When the reaction Si-Si + HCl → Si-Cl + H-Si of one molecule with one Si-Si bond in a-SiC:H (42 at.% H, Si40C44H60) (avg. over 3 typical bond sites) is calculated with r2SCAN on r2SCAN+rVV10 geometries (remark: the same calculation in r2SCAN+rVV10 missed its lab check on reaction energies; the glass is a bond-switching model; many such bonds gave no path), the ΔrE relative to the infinitely separated molecule and glass, negative if exoergic is 0.38 eV.

When AlMe3 adsorbed on TiN(111), with a full layer of O in the places of the next N (molecular adsorption, coverage 1.08 nm⁻²) is calculated with rev-vdW-DF2 (remark: not checked against measurements; an idealized termination; counts from the monomer, though the vapour can be largely dimers; at best metastable, as a reacted form is lower in r2SCAN+rVV10; a bond of the surface opens), the E_ads (negative for stable adsorption) is -0.91 eV.